Calculated properties

According to MS-PBEl, AuCaAs (P-6m2) ([1-100] axis strained uniaxially by -2.4%) has a volume per atom of 23.0 A^3/atom.